First-principles data

According to r2SCAN with HSE06 band edges, Cl substituting for O ($\mathrm{Cl_{O}}$) in orthorhombic Sr$_{2}$Al$_{6}$O$_{11}$ [Pnnm] (on the 4g position, fractional coordinates 0.06, 0.3, 0) (remark: further charges may be stable) has a transition level ε(1+/1−) measured from the VBM of 4.91 eV and a transition level ε(1+/1−) measured down from the CBM of 1.02 eV. At the r2SCAN with HSE06 band edges level, N on S's site in Cu2CdSiSe3S [Cm] (in the growth that favours it most) shows a formation energy for E$_{F}$ in the middle of the band gap of 2.59 eV. At the r2SCAN+rVV10 with HSE06 band edges level, F substituting for O ($\mathrm{F_{O}}$) in cubic antiperovskite K$_{3}$OI shows a transition level ε(1+/0) measured from the VBM of 2.30 eV and a transition level ε(1+/0) measured down from the CBM of 0.08 eV. At the HSE06 level, the (10$\bar{1}$) facet of monoclinic La$_{2}$ScCrS$_{6}$ [P2$_{1}$/c] (outermost layer S, subsurface S and S, from the bulk band edges) shows an EA of 4.09 eV. At the r2SCAN with HSE06 band edges level, N on O's site in BaSm2PtO5 [P4/mbm] (site 8k at 0.36 0.86 0.26, in the growth that favours it most) shows an E$_{f}$(q = 0, E$_{F}$ = E$_{VBM}$) of 3.22 eV and an E$_{f}$(q = -1, E$_{F}$ = E$_{VBM}$) of 4.86 eV. At the DD-RSH-CAM level, a Sb-site vacancy ($\mathrm{V_{Sb}}$) in cubic ZrRhSb [F$\bar{4}$3m] shows a transition level ε(2−/3−) measured from the VBM of 1.24 eV and a transition level ε(2−/3−) measured down from the CBM of 0.13 eV. According to HSE06, a Se-site vacancy ($\mathrm{V_{Se}}$) in 2H-tungsten diselenide [P6$_{3}$/mmc] has a transition level ε(0/1−) measured from the VBM of 1.20 eV and a transition level ε(0/1−) measured down from the CBM of 0.32 eV. According to HSE06, interstitial H ($\mathrm{H_{i}}$) in orthorhombic LaInS$_{3}$ [Pnma] has a transition level ε(1+/1−) measured from the VBM of 1.68 eV and a transition level ε(1+/1−) measured down from the CBM of 0.11 eV. At the CCSD(T) embedded in RPA+ level, O vacancy diffusion in bixbyite indium(III) oxide (2+ charge state) (remark: not checked against measurements) shows a migration barrier for the third-shortest hop (2.96 Å) of 0.55 eV. At the r2SCAN level, an isolated Mg impurity in hexagonal Cr$_{2}$As [P$\bar{6}$2m] (remark: it replaces Cr) shows an enthalpy of solution at saturation of 0.31 eV and a change in volume on solute incorporation of 4.4 Å³ per solute atom. According to r2SCAN with HSE06 band edges, a Ge antisite on the Ca site ($\mathrm{Ge_{Ca}}$) in triclinic CaGeO$_{3}$ (calcium metagermanate) [P$\bar{1}$] (crystallographic site 2i, (x, y, z) = (0.07, 0.43, 0.17)) (remark: further charges may be stable) has a spectral width of the emission at T = 300 K (h⁺ capture, initial q = 0) of 0.71 eV. According to r2SCAN+rVV10, monoclinic Ni$_{3}$PdTe$_{8}$ [C2/m] has an exfoliation energy per unit area of 30.6 meV/Å^2, an energy per atom required to isolate a layer from the bulk of 128 meV/atom, an exfoliation energy relative to a lower-energy bulk stacking of 35.6 meV/Å^2, a single-layer electronic density of states at the Fermi energy of 0.50 per eV per atom and a monolayer WF of 4.57 eV.